compound  method  specific GB resistivity γ [fΩ m²]
Σ11(332) GB in Mo with substitutional S at the compressed site (2× supercell)  LDA (SIESTA, on a learned potential's structure, single-ζ)  0.8797
Ru (11-23) GB + 2 S (interstitial, sites 1 and 2)  LDA (SIESTA, unrelaxed, minimal basis)  0.5179
Σ = 7 (0001) twist boundary in ruthenium with O occupying interstice 1  r2SCAN (CP2K, on a learned potential's structure)  0.6077
a (11-23) grain boundary in Ru, second form  LDA (CP2K, unrelaxed, minimal basis)  0.4598
Cu Σ5(310) GB + S_i (site 1) + O_Cu (loose site)  LDA (CP2K, unrelaxed, minimal basis)  1.151
copper sigma-11 (113) grain boundary  LDA (CP2K, unrelaxed, minimal basis)  0.07261
Σ5 (310) symmetric tilt grain boundary in molybdenum  LDA (CP2K, unrelaxed, minimal basis)  0.4287
C-decorated Ru (10-12) grain boundary (interstitial site 2 + tight substitutional site)  r2SCAN (our DFT code, on a learned potential's structure)  0.8604
Mo Σ3(110) twist GB co-doped with C and S at interstitial sites 1 and 3, respectively  r2SCAN (CP2K, on a learned potential's structure)  1.306
Σ13(510) grain boundary in W (second structure) with S at interstitial site 1  r2SCAN (CP2K, on a learned potential's structure)  1.066
2× Cu Σ5(210) grain-boundary supercell with S inserted interstitially at site 1  r2SCAN (CP2K, on a learned potential's structure)  0.651